First-principles data

## Si2N2O, recoiling Si atom, sinoite structure, axes c < b < a, bonded to 3 N and 1 O, 200-atom cell at 0 K, kicked about 3° off [001], 12° from pointing at a bonded neighbour, on a line that passes 0.2 Å from the Si atom 4.8 Å ahead
r2SCAN molecular dynamics results
remark: this method missed its lab check in oxides; from the kinematics of one head-on collision with a free atom
threshold H ion energy for any lasting displacement damage: 161 eV
threshold He ion energy for any lasting displacement damage: 49.5 eV
threshold B ion energy for any lasting displacement damage: 26.9 eV
threshold F ion energy for any lasting displacement damage: 22.4 eV
threshold Ar ion energy for any lasting displacement damage: 22.3 eV
threshold As ion energy for any lasting displacement damage: 27.2 eV

## gallium antimonide [F-43m], lattice Ga atom given an initial recoil energy, bonded to 4 Sb, 144-atom cell at 0 K, kicked along [-1 0.15 0.55], 46° from pointing at a bonded neighbour, on a line that passes 1.2 Å from the Sb atom 4.9 Å ahead
r2SCAN molecular dynamics results
remark: not checked against measurements; the atoms were still rearranging at a trajectory's end; from the kinematics of one head-on collision with a free atom
threshold H ion energy for any lasting displacement damage: 422 eV
threshold He ion energy for any lasting displacement damage: 115 eV
threshold B ion energy for any lasting displacement damage: 51.0 eV
threshold F ion energy for any lasting displacement damage: 35.2 eV
threshold Ar ion energy for any lasting displacement damage: 25.6 eV
threshold As ion energy for any lasting displacement damage: 23.7 eV

## aluminum fluoride, lattice F atom given an initial recoil energy, α-AlF3 structure, bonded to 2 Al, 176-atom cell at 0 K, kicked about 3° off the line of one of its bonds, towards that neighbour, 3° from pointing at a bonded neighbour, 124° from the c axis, on a line that passes 0.1 Å from the Al atom 1.8 Å ahead
r2SCAN molecular dynamics results
remark: not checked against measurements; the pseudopotentials are a few % off in the closest collision; from the kinematics of one head-on collision with a free atom
threshold H ion energy for any lasting displacement damage: 281 eV
threshold He ion energy for any lasting displacement damage: 93.6 eV
threshold B ion energy for any lasting displacement damage: 58.2 eV
threshold F ion energy for any lasting displacement damage: 53.8 eV
threshold Ar ion energy for any lasting displacement damage: 61.6 eV
threshold As ion energy for any lasting displacement damage: 83.4 eV

## boron nitride [F-43m], lattice N atom given an initial recoil energy, bonded to 4 B, 184-atom cell at 0 K, kicked along [0.17 -1 0.01], 48° from pointing at a bonded neighbour, on a line that passes 0.6 Å from the N atom 3.6 Å ahead
r2SCAN molecular dynamics results
remark: not checked against measurements; from the kinematics of one head-on collision with a free atom
threshold H ion energy for any lasting displacement damage: 113 eV
threshold He ion energy for any lasting displacement damage: 41.1 eV
threshold B ion energy for any lasting displacement damage: 28.9 eV
threshold F ion energy for any lasting displacement damage: 29.1 eV
threshold Ar ion energy for any lasting displacement damage: 36.9 eV
threshold As ion energy for any lasting displacement damage: 53.5 eV

## AlSb [F-43m], recoiling Al atom, bonded to 4 Sb, 144-atom cell at 0 K, kicked about 3° off [110], 38° from pointing at a bonded neighbour, on a line that passes 0.2 Å from the Al atom 4.4 Å ahead
r2SCAN molecular dynamics results
remark: not checked against measurements; the damage lies in a narrow window, as a stronger kick left none; from the kinematics of one head-on collision with a free atom
threshold H ion energy for any lasting displacement damage: 82.1 eV
threshold He ion energy for any lasting displacement damage: 25.3 eV
threshold B ion energy for any lasting displacement damage: 14.0 eV
threshold F ion energy for any lasting displacement damage: 11.8 eV
threshold Ar ion energy for any lasting displacement damage: 11.8 eV
threshold As ion energy for any lasting displacement damage: 14.6 eV